First-principles data

In the lab, BeSe (F-43m) shows a band gap of 4.0 eV. At the PBE0@PBE level, zinc-blende BeSe (F-43m) shows a calculated band gap of 4.11 eV. According to GGA-PBE, GaAlAs2 (Cm) (remark: doubtful: it includes the strain energy of another functional's geometry) has a formation energy from the elements of -0.41 eV atom⁻¹.